{"compound": "germanium monosulfide (GeS)", "system": "2D sheet, +1% biaxial strain in its plane", "method": "DFT (PBE)", "remark": "doubtful: it relaxed to a cell whose proportions differ from the given one's by over 8%", "electron affinity χ [eV]": 3.31}
{"compound": "CuPt-ordered In2AsSb", "space_group": "R3m", "system": "+1.6% biaxial strain in the (11-20) plane", "method": "DFT (PBE)", "remark": "doubtful", "density of electronic states g(E) within roughly 0.2 eV on either side of the Fermi level [states/eV per atom]": 0.034}
{"compound": "In2SeS", "system": "2D sheet, +2.4% biaxial strain in its plane", "method": "DFT (PBEsol)", "lowest Γ-point phonon frequency excluding acoustic modes (imaginary reported as negative) [cm^-1]": 39.52}
{"compound": "CuBiCl4", "space_group": "#12", "method": "optB88-vdW", "remark": "doubtful", "harmonic average of the effective mass of holes over crystal directions [m_e]": 2.316}